Al4SnSiSe2 [No. 82] | r2SCAN-L (remark: doubtful) | mean electron mass: 0.38 electron masses
FeRhCo2 [No. 119] | PBEsol | net moment: 1.50 μB per atom
Fr2PtH2 [No. 139], Pd_Pt defect, site fraction 1/5 | r2SCAN | lattice constant a: 4.527 Å | lattice constant c: 13.63 Å | mean distance from the doped site to its 2 nearest neighbours: 1.687 Å | change in volume per atom: 0.470 %
Ca2LaRuO6 [R-3], Re substituting for Ru, 1 in 4 | mBEEF (remark: doubtful: the moment doesn't fit the electron count, so bands are partly filled on this k-mesh) | net spin moment of the cell: 9.106 μB | largest spin moment on one atom: 1.934 μB
Ti3AuH3 [No. 223], V_Au^{0} defect, 28-atom supercell, elemental reference states | r2SCAN | defect formation energy: 3.63 eV
TiSnS2Se2 [No. 12] | rev-vdW-DF2 (remark: doubtful: it relaxed to a cell whose proportions differ from the given one's by over 8%) | volume: 22.9 Å³ per atom
Ta4Mo [No. 166], (0001) face, 14.1 Å thick film | PBEsol | surface energy: 3.51 J/m²
In3Au [No. 225] | HSE06 | density of states within about 0.4 eV of the Fermi level: 0.396 states/eV per atom
MgSnN2, (100) film, about 9 Å thick ({10-10} on the underlying hexagonal axes), with Si for the outermost Sn | PBEsol | ionization potential: 4.93 eV
AgGe2As3 [No. 9], (010) face, 12.2 Å thick film | r2SCAN | ionization potential: 4.82 eV
epsilon-TaN [No. 189], Cr_Ta defect (6-fold site), 11.1% Cr-doped | HISS (remark: doubtful: the cells may differ in a second way, such as a distortion that only some of them made, so their differences needn't come from the stated change) | net spin moment of the cell: 2.071 μB | largest spin moment on one atom: 2.412 μB
LaPdAgSn2 [No. 129], (100) face, 6.8 Å thick film | rMS-RPBEl | work function: 3.68 eV
SrRhZn, (100) thin film, about 9 Å thick, orientation given in the ordered crystal's axes, with ruthenium in place of the outermost rhodium | rVV10 | work function: 2.47 eV
Cu3PS2Se2 [Pmn21], Bi substituting for Se (site 1 of 2), 1 in 8 | r2SCAN | net spin moment of the cell: 0.998 μB | largest spin moment on one atom: 0.195 μB
In2Ga2Al3Sb7 [No. 1], Sb_Al^{0} defect (site 2 of 3), 28-atom supercell, elemental reference states | r2SCAN | defect formation energy: 1.98 eV
YSc2Pd3 [P4/mmm], (110) surface, 9.4 Å film | r2SCAN | work function: 3.36 eV
GeSiC [No. 109], (110) face, 4.7 Å thick film | mBEEF | ionization potential: 4.09 eV
Zn2AlGa3Se4S4 [No. 16] | SevenNet-l3i5 (machine-learned potential) | bulk modulus: 46 GPa
IrPtNi3Al5 [No. 99], (110) face, 6.2 Å thick film | HSEsol (remark: doubtful) | density of states within about 0.2 eV of the Fermi level: 0.294 states/eV per atom
SbTeBr [No. 156] | HSE06+D3 | calculated band gap: 1.34 eV
ordered Ga0.2Al0.8N [No. 8], V_Al^{0} defect (site 3 of 4), 50-atom supercell, elemental reference states | SevenNet-l3i5 (machine-learned potential) | defect formation energy: 9.58 eV
Sr2NiBiO6 [No. 139] | PBEsol+DMFT | largest lasting moment of a d shell in the paramagnet: 0.228 μB | largest instantaneous moment of a d shell: 1.252 μB | mass enhancement of the quasiparticles: 1.428
RuRh4 [No. 12], V_Rh^{0} defect, supercell of 30 atoms | PBEsol | density of states within about 0.4 eV of the Fermi level: 1.224 states/eV per atom
RbKSb2S4 [C2], (100) surface, 7.6 Å film | AM05 | ionization potential: 3.88 eV
Ta7GeCo4 [No. 8], intermediate pair | HSE06 (remark: doubtful: it includes the strain energy of another functional's geometry) | interaction energy of the pair (negative for attraction): -0.188 eV
AgCu2PS4 [No. 31] | r2SCAN | volume: 18.4 Å³ per atom
Ca2MgS3 [No. 164], (10-10) face, 10.1 Å thick film | PBEsol | electron affinity: 3.45 eV
LaZn2GaGe [Cmme] | HSE06 | density of states within about 0.4 eV of the Fermi level: 0.175 states/eV per atom
Mg2HfO4 [C2/m], (100) surface, 5.3 Å film | rev-vdW-DF2 (remark: doubtful: it includes the strain energy of another functional's geometry) | surface energy: 0.87 J/m²
PbNbF6 [Fm-3m], (110) surface, 9.4 Å film | optPBE-vdW (remark: doubtful: a missing or small moment may come from starting with too little spin, or none) | density of states within about 0.2 eV of the Fermi level: 1.336 states/eV per atom
ScHfSb [No. 129], Ar_i^{0} defect, 24-atom supercell, elemental reference states | r2SCAN | defect formation energy: 5.37 eV
ordered Ta0.875Nb0.125N [No. 187] | PBEsol | energy of formation: -1.26 eV per atom